First-principles data

- PdAuAgSn2 (P3m1): HSE06 calculated band gap 0.00 eV
- YbCd (Pm-3m), Sn substituting for Cd, 1 in 16: r²SCAN lattice constant a 3.745 Å, mean distance from the doped site to its 8 nearest neighbours 3.234 Å, change in volume per atom 0.144 %
- Na5HCl2F2 (C2/m): r²SCAN volume 16.4 Å³ per atom
- rhombohedral HfTa$_{2}$Nb$_{2}$ (R$\bar{3}$m): PET-MAD-S 1.6 (machine-learned potential) elastic constant C44 20.89 GPa, Poisson's ratio (Hill average) 0.399, longitudinal speed of sound in a polycrystal 3.550 km/s, transverse speed of sound in a polycrystal 1.458 km/s, elastic Debye temperature 184.4 K
- rhombohedral Nb$_{2}$Mo$_{2}$O$_{11}$ (R$\bar{3}$m): MACE-MPA-0+D3(BJ) (machine-learned potential) bulk modulus 52 GPa
- In2BP3 (I-4m2), Zn substituting for In, 1 in 10: PBEsol (remark: doubtful: the moment doesn't fit the electron count, so bands are partly filled on this k-mesh) net spin moment of the cell 0.594 μB, largest spin moment on one atom 0.023 μB
- ε-Fe, Sc$_\text{Fe}$, substitution level 1/36: PBEsol (remark: doubtful: it relaxed to a cell whose proportions differ from the given one's by over 8%) substitution energy 1.37 eV
- trigonal CaPtGe (P31m): PBEsol density of states within about 0.4 eV of the Fermi level 0.444 states/eV per atom
- trigonal WMoCrC$_{3}$ (P3m1), Va$_\text{Mo}^{0}$, simulation box of 24 atoms: PBEsol+DMFT largest lasting moment of a d shell in the paramagnet 0.056 μB, largest instantaneous moment of a d shell 1.865 μB
- trigonal Na$_{2}$SnF$_{6}$ (P$\bar{3}$1m), Va$_\text{F}^{0}$, simulation box of 27 atoms: r²SCAN largest shift of a host atom 0.145 Å
- Li2UBr6 (P-31c), sheet, 2 layers: r²SCAN+D3(BJ) (remark: not the ground state) electron affinity 5.19 eV
- CaAuBi (Cmc21), Si substituting for Bi, 1 in 8: HSE06 density of states within about 0.4 eV of the Fermi level 0.130 states/eV per atom
- rhombohedral Zr$_{3}$NbS$_{8}$ (R$\bar{3}$m), two-dimensional (2D) nanosheet, 2-layer-thick film: LDA calculated band gap 0.00 eV
- trigonal Zr$_{3}$NbAl$_{2}$C$_{2}$ (P3m1), Zr$_\text{Nb}^{0}$, simulation box of 32 atoms: r²SCAN+SOC density of states within about 0.4 eV of the Fermi level 0.356 states/eV per atom
- stannite Cu$_{2}$CdGeTe$_{4}$: HSE06 (remark: doubtful) calculated widest gap near the Fermi level 0.709 eV
- V2FeS4 (Pm): SCAN+rVV10 (remark: doubtful: it includes the strain energy of another functional's geometry) formation energy -0.92 eV per atom
- (100)-oriented tetragonal Ag$_{5}$Al$_{4}$ surface (I4/mmm), slab thickness = 8.7 Å: r²SCAN+rVV10 surface energy 1.26 J/m²
- monoclinic ordered SnS$_{0.5}$Se$_{1.5}$ (Cm), two-dimensional (2D) nanosheet, 2-layer-thick film: HISS (remark: doubtful) ionization energy 6.76 eV
- hexagonal BaGaGe (P$\bar{6}$m2): r²SCAN (remark: doubtful: the k-mesh, or the interpolation on it, may be too coarse) mean distance from Ga to its 3 nearest neighbours 2.500 Å, mean distance from Ge to its 3 nearest neighbours 2.500 Å
- monoclinic Y$_{2}$Mo$_{2}$Ge$_{2}$C (C2/m): r²SCAN lattice constant a 11.09 Å, lattice constant b 3.844 Å, lattice constant c 7.174 Å, density 6.913 g/cm³, mean distance to the nearest neighbour 2.338 Å, β of the conventional cell 124.1 °
- CsAlH2 (Cmcm), (100) surface, 5.9 Å film: r²SCAN surface energy 0.30 J/m²
- tetragonal MnGaAl (P4$_{2}$/mmc), Va$_\text{Mn}^{0}$, simulation box of 24 atoms: r²SCAN mean outward shift of the defect site's first shell of neighbours -0.040 Å, largest shift of a host atom 0.078 Å
- orthorhombic Co$_{2}$VSiGe (Cmcm): PET-OMat-S (machine-learned potential) transverse speed of sound in a polycrystal 2.194 km/s, elastic Debye temperature 313.9 K
- NdTeCl, (001) thin film, with a thickness of about 8 Å: PBEsol+SOC ionization energy 5.48 eV
- tetragonal La$_{2}$Pt$_{3}$InSi$_{4}$ (P$\bar{4}$m2), Va$_\text{Pt}^{0}$ (5-fold site), simulation box of 30 atoms: PBEsol density of states within about 0.4 eV of the Fermi level 0.361 states/eV per atom
- rhombohedral Sn$_{2}$Te$_{3}$ (R$\bar{3}$m): PBEsol calculated band gap 0.00 eV
- (10$\bar{1}$0)-oriented hexagonal Au$_{2}$Ag$_{7}$ surface (P$\bar{6}$2m), slab thickness = 20.6 Å: PBEsol density of states within about 0.2 eV of the Fermi level 0.261 states/eV per atom
- (010)-oriented orthorhombic Ca$_{2}$AuGa surface (Amm2), slab thickness = 8.2 Å: PBEsol density of states within about 0.2 eV of the Fermi level 0.888 states/eV per atom
- (10$\bar{1}$1)-oriented rhombohedral Sc$_{2}$Ag$_{2}$C surface (R$\bar{3}$m), slab thickness = 11.2 Å: r²SCAN+rVV10 (remark: doubtful: the cells may differ in a second way, such as a distortion that only some of them made, so their differences needn't come from the stated change) work function 2.98 eV
- monoclinic ordered Cd$_{0.6}$Hg$_{0.4}$Te (Cm), P$_\text{Te}$ (site 2 of 5), substitution level 1/15: r²SCAN (remark: doubtful) substitution energy 1.40 eV
- CaCuAs (P-62m), (10-10) surface, 17.5 Å film: HSE06 electron affinity 2.27 eV
- monoclinic Na$_{4}$MgSi$_{2}$Se$_{6}$ (C2), Mg$_\text{Na}^{0}$ (site 3 of 4), 26-atom supercell, elemental reference states: TPSS (remark: doubtful: it includes the strain energy of another functional's geometry) formation energy 1.76 eV